compound & system & functional & remark & ΔE_seg for the lowest-energy segregation site, bulk CoSi2 substitutional reference (negative = attractive) [eV] \\
\hline
atom of molybdenum in place of silicon at the coincidence boundary between the Si-terminated (111) face of CoSi2 and (0001)-oriented β-Si3N4 & 1 solute per 0.49 nm², 4:1 surface unit cell match, twist angle 0°, Si3N4 strain -1.2% and -1.2% & RPBE & not checked against measurements; an idealized interface, with no sites tried inside the Si3N4; depends on the coverage, as the cell is narrow & -0.10 \\
Ru replacing Si at the coincidence-lattice interface between Si-terminated CoSi2(111) and Ta-terminated TaN(0001) in the WC structure & 1 solute per 0.86 nm², 7:12 surface unit cell match, twist angle 10.9°, TaN strain -2.2% and -2.2% & DFT-PBEsol & not checked against measurements; an idealized interface, with no sites tried inside the TaN; may depend strongly on the coverage; the solute relaxes over 1 Å off that site & -1.12 \\